First-principles data

DFT-r2SCAN predicts that Al3BC3 (space group P63/mmc, hexagonal) has a mass per unit volume of 2.67 g/cc, an E_compound − E_competing phases of 6 meV atom⁻¹ and a cohesive energy Ec of 5.90 eV atom⁻¹. In experiments on Al3BC3 (phase not stated), the density is 2.58 g/cm³ (ceramic).

DFT-r2SCAN predicts that MnBe3 (space group P4/mmm) has a mass per unit volume of 3.93 g/cc, an E_compound − E_competing phases of 72 meV atom⁻¹, a cohesive energy Ec of 3.77 eV atom⁻¹ and a Fermi-level density of states of 0.32 per eV per atom.

r2SCAN+rVV10 gives ZnPd3P16F48 (space group F-43m, cubic) a mass per unit volume of 2.81 g/cc, an E_compound − E_competing phases of 101 meV atom⁻¹, a cohesive energy Ec of 4.06 eV atom⁻¹ and a Fermi-level density of states of 0.22 per eV per atom.

DFT-r2SCAN predicts that nickel digermanide (NiGe2) (space group Fm-3m, cubic) has a mass per unit volume of 7.38 g/cc, an E_compound − E_competing phases of 59 meV atom⁻¹, a cohesive energy Ec of 4.24 eV atom⁻¹ and a Fermi-level density of states of 0.34 per eV per atom.

DFT-r2SCAN gives anti-ThCr2Si2-type Gd2BiO2 a mass per unit volume of 8.85 g/cc, an E_compound − E_competing phases of -93 meV atom⁻¹, a cohesive energy Ec of 6.07 eV atom⁻¹ and a Fermi-level density of states of 0.13 per eV per atom.

DFT-r2SCAN gives B2 PdCu (space group Pm-3m) a mass per unit volume of 10.67 g/cc, an E_compound − E_competing phases of -15 meV atom⁻¹, a cohesive energy Ec of 4.12 eV atom⁻¹ and a Fermi-level density of states of 0.55 per eV per atom.

DFT-r2SCAN gives FePd6In (space group P4/mmm, tetragonal) a mass per unit volume of 11.05 g/cc, an E_compound − E_competing phases of 18 meV atom⁻¹, a cohesive energy Ec of 4.26 eV atom⁻¹ and a Fermi-level density of states of 0.58 per eV per atom.

DFT-r2SCAN predicts that Y3BiS6 (space group P21/m, monoclinic) has a mass per unit volume of 4.62 g/cc, an E_compound − E_competing phases of 24 meV atom⁻¹ and a cohesive energy Ec of 5.13 eV atom⁻¹.

r2SCAN+rVV10 predicts that CdZn2Te2Se (space group Cmc21, orthorhombic) has a mass per unit volume of 5.68 g/cc, an E_compound − E_competing phases of 24 meV atom⁻¹ and a cohesive energy Ec of 2.65 eV atom⁻¹.

DFT-r2SCAN predicts that Fe5IrSi2 (space group P-4m2, tetragonal) has a mass per unit volume of 9.40 g/cc, an E_compound − E_competing phases of 11 meV atom⁻¹, a cohesive energy Ec of 5.27 eV atom⁻¹ and a Fermi-level density of states of 0.62 per eV per atom.

DFT-r2SCAN predicts that ZrPd6Au (space group P4/mmm) has a mass per unit volume of 12.16 g/cc, an E_compound − E_competing phases of 6 meV atom⁻¹ and a Fermi-level density of states of 0.73 per eV per atom.

DFT-r2SCAN predicts that chromium germanium carbide MAX phase has a mass per unit volume of 6.57 g/cc, an E_compound − E_competing phases of -10 meV atom⁻¹, a cohesive energy Ec of 4.66 eV atom⁻¹ and a Fermi-level density of states of 0.71 per eV per atom. Experiment gives it a density of 6.88 g/cm³ (theoretical density from lattice parameters).

DFT-r2SCAN predicts that InAl2P3 (space group Cc, monoclinic) has a mass per unit volume of 3.29 g/cc, an E_compound − E_competing phases of 3 meV atom⁻¹ and a cohesive energy Ec of 3.92 eV atom⁻¹.

DFT-r2SCAN gives Ta7Fe6 (space group R-3m, rhombohedral) a mass per unit volume of 13.80 g/cc, an E_compound − E_competing phases of -6 meV atom⁻¹, a cohesive energy Ec of 6.53 eV atom⁻¹ and a Fermi-level density of states of 0.72 per eV per atom.

DFT-r2SCAN gives Hf2MoHg (space group P4/mmm, tetragonal) a mass per unit volume of 13.83 g/cc, an E_compound − E_competing phases of -29 meV atom⁻¹, a cohesive energy Ec of 4.89 eV atom⁻¹ and a Fermi-level density of states of 0.60 per eV per atom.

DFT-r2SCAN gives Bi4Ge3O12 (space group I-43d) a mass per unit volume of 7.06 g/cc, an E_compound − E_competing phases of -25 meV atom⁻¹ and a cohesive energy Ec of 4.49 eV atom⁻¹. Experimentally, it has a density of 7.13 g/cm³ (cubic).

DFT-r2SCAN predicts that YInS3 (space group P21/m, monoclinic) has a mass per unit volume of 3.58 g/cc, an E_compound − E_competing phases of 52 meV atom⁻¹ and a cohesive energy Ec of 4.60 eV atom⁻¹.

DFT-r2SCAN predicts that Ba4Ca3 (space group I4/mmm, tetragonal) has a mass per unit volume of 2.80 g/cc, a cohesive energy Ec of 2.04 eV atom⁻¹ and a Fermi-level density of states of 0.74 per eV per atom.

r2SCAN+rVV10 gives Pt3Bi4Te2 (space group P21, monoclinic) a mass per unit volume of 12.33 g/cc, an E_compound − E_competing phases of 3 meV atom⁻¹, a cohesive energy Ec of 4.06 eV atom⁻¹ and a Fermi-level density of states of 0.45 per eV per atom.

r2SCAN+rVV10 gives NiAs-type PtBi (space group P63/mmc) a mass per unit volume of 14.79 g/cc, an E_compound − E_competing phases of -55 meV atom⁻¹, a cohesive energy Ec of 4.60 eV atom⁻¹ and a Fermi-level density of states of 0.44 per eV per atom.

DFT-r2SCAN gives Zr2TaFe8Al (space group R3m, rhombohedral) a mass per unit volume of 8.32 g/cc, an E_compound − E_competing phases of 32 meV atom⁻¹, a cohesive energy Ec of 5.19 eV atom⁻¹ and a Fermi-level density of states of 0.54 per eV per atom.

r2SCAN+D4 gives hafnium trisulfide (HfS3) (space group P21/m, monoclinic) a mass per unit volume of 5.52 g/cc and an E_compound − E_competing phases of -32 meV atom⁻¹. As measured, HfS3 (P21/m) has a density of 5.7 g/cm³.

DFT-r2SCAN predicts that NaZr4Te2Se6 (space group C2/m) has a mass per unit volume of 4.89 g/cc, an E_compound − E_competing phases of 8 meV atom⁻¹, a cohesive energy Ec of 4.81 eV atom⁻¹ and a Fermi-level density of states of 0.38 per eV per atom.

r2SCAN+rVV10 predicts that Ga2Te2S (space group Imm2, orthorhombic) has a mass per unit volume of 5.01 g/cc, an E_compound − E_competing phases of 35 meV atom⁻¹ and a cohesive energy Ec of 3.33 eV atom⁻¹.

DFT-r2SCAN predicts that BeIn2Se4 (space group I-42m, tetragonal) has a mass per unit volume of 5.03 g/cc, an E_compound − E_competing phases of -5 meV atom⁻¹ and a cohesive energy Ec of 3.44 eV atom⁻¹.

DFT-r2SCAN gives Sr3PbMgO6 (space group R-3c, rhombohedral) (spin-restricted) a mass per unit volume of 6.28 g/cc and a cohesive energy Ec of 4.95 eV atom⁻¹.

r2SCAN+rVV10 predicts that ZnSbO2Cl (space group P21/m, monoclinic) has a mass per unit volume of 5.24 g/cc, an E_compound − E_competing phases of 14 meV atom⁻¹ and a cohesive energy Ec of 3.79 eV atom⁻¹.

DFT-r2SCAN predicts that orthorhombic SrPbO3 (space group Pnma) has a mass per unit volume of 7.71 g/cc, an E_compound − E_competing phases of -23 meV atom⁻¹ and a cohesive energy Ec of 4.56 eV atom⁻¹. Experimentally, it has a density of 7.828 g/cm³ (perovskite, from unit-cell volume).

r2SCAN+rVV10 gives Tl2Se2S (space group P21/c, monoclinic) a mass per unit volume of 6.88 g/cc, an E_compound − E_competing phases of 96 meV atom⁻¹ and a cohesive energy Ec of 2.84 eV atom⁻¹.

r2SCAN+rVV10 predicts that CuNb4Te2Se6 (space group C2/m, monoclinic) has a mass per unit volume of 6.74 g/cc, an E_compound − E_competing phases of 42 meV atom⁻¹, a cohesive energy Ec of 4.82 eV atom⁻¹ and a Fermi-level density of states of 0.46 per eV per atom.

DFT-r2SCAN predicts that Sr4Cu2O7 (space group Cmmm, orthorhombic) has a mass per unit volume of 4.56 g/cc, an E_compound − E_competing phases of 123 meV atom⁻¹ and a cohesive energy Ec of 4.76 eV atom⁻¹.

r2SCAN+rVV10 predicts that PbMgI4 (space group P2/m, monoclinic) has a mass per unit volume of 5.31 g/cc, an E_compound − E_competing phases of 19 meV atom⁻¹ and a cohesive energy Ec of 2.75 eV atom⁻¹.